DFT results

We ran r2SCAN on the Pb_Zn defect in ZnSe (in the q = +2 charge state) (remark: such values missed their lab check, which had only other elements) and found that its initial-state Se 3d core-level shift (CLS) in binding energy vs. pristine bulk, mean over 4 atoms 2.7 Å from the defect centre is 1.40 eV and its initial-state Zn 2p core-level shift (CLS) in binding energy vs. pristine bulk, mean over 11 atoms 4.1 Å from the defect centre is 0.75 eV.